We ran DFT-r2SCAN on the Hᵢ-C_Ge associate in Ge (at the measured lattice, charge 0, C3v symmetry, local vibrational mode: the 2nd highest of 4, a bend or wag of H across its bond to C, 2-fold degenerate) and found that its harmonic frequency shift on replacing the defect's hydrogen with deuterium is -237.3 cm^-1, its ν(H)/ν(D) (harmonic, H → D at the defect) is 1.338 and its harmonic isotope shift ν(¹³C) − ν(¹²C) for substitution of the defect C atom is -2.5 cm^-1.
We ran DFT-r2SCAN on the B_Ga-As_N associate in GaN (charge +4, C1 symmetry, local vibrational mode: the highest of 5 found about its light atoms, an asymmetric N-B-N stretch) (remark: further local modes may be missing) and found that its ¹¹B→¹⁰B isotope shift of the harmonic frequency for the defect's B atom is 37.3 cm^-1 and its change in harmonic vibrational frequency upon ¹⁵N labeling of one ¹⁴N located 1.44 Å from the B of the defect is -9.9 cm^-1.